With r2SCAN+U, we obtain for tetragonal VLaO4 a lattice thermal conductivity along a at 600 K by the Boltzmann equation in r2SCAN+U of 3.57 W/(m K), a lattice thermal conductivity along b at 600 K by the Boltzmann equation in r2SCAN+U of 3.57 W/(m K), a lattice thermal conductivity along c at 600 K by the Boltzmann equation in r2SCAN+U of 5.02 W/(m K), a lattice thermal conductivity in its best direction at 600 K by the Boltzmann equation in r2SCAN+U of 5.02 W/(m K), a free path beyond which half of the heat is carried at 600 K by the Boltzmann equation in r2SCAN+U of 17.6 nm and a mean lattice thermal conductivity with one isotope of each element at 600 K by the Boltzmann equation in r2SCAN+U of 4.05 W/(m K).
With r2SCAN+U, we obtain for rhombohedral CrLaO3 (remark: without scattering by spins) a lattice thermal conductivity along a at 600 K by the Boltzmann equation in r2SCAN+U of 1.96 W/(m K), a lattice thermal conductivity along b at 600 K by the Boltzmann equation in r2SCAN+U of 1.96 W/(m K), a lattice thermal conductivity along c at 600 K by the Boltzmann equation in r2SCAN+U of 2.49 W/(m K), a lattice thermal conductivity in its best direction at 600 K by the Boltzmann equation in r2SCAN+U of 2.49 W/(m K) and a mean lattice thermal conductivity with one isotope of each element at 600 K by the Boltzmann equation in r2SCAN+U of 2.14 W/(m K).
With r2SCAN+U, we obtain for zircon-type USiO4 (remark: without scattering by spins) a lattice thermal conductivity along a at 600 K by the Boltzmann equation in r2SCAN+U of 6.56 W/(m K), a lattice thermal conductivity along b at 600 K by the Boltzmann equation in r2SCAN+U of 6.56 W/(m K), a lattice thermal conductivity along c at 600 K by the Boltzmann equation in r2SCAN+U of 7.88 W/(m K), a lattice thermal conductivity in its best direction at 600 K by the Boltzmann equation in r2SCAN+U of 7.88 W/(m K) and a mean lattice thermal conductivity with one isotope of each element at 600 K by the Boltzmann equation in r2SCAN+U of 7.01 W/(m K).